Hf2TiSiO8 (space group I-4m2, No. 119), substitutional In on the Si site (In_Si), site fraction 1/4
functional: DFT-HSE06
remark: doubtful: it includes the strain energy of another functional's geometry
substitution energy: 8.83 eV

TiTa3Co8 (space group P-4m2, No. 115), substitutional Sn on the Ta site (Sn_Ta) (next to 12 Co and 4 Ta), site fraction 1/6
functional: DFT-r2SCAN
substitution energy: 0.47 eV

LiRaAgAs2 (space group I-4m2), S substituting for As, 1 in 10
functional: DFT-HSE06
substitution energy: -0.88 eV

NbN (space group P-62m, No. 189), substitutional Ta on the Nb site (Ta_Nb) (3-fold site), site fraction 1/18
functional: DFT-PBEsol
substitution energy: -0.01 eV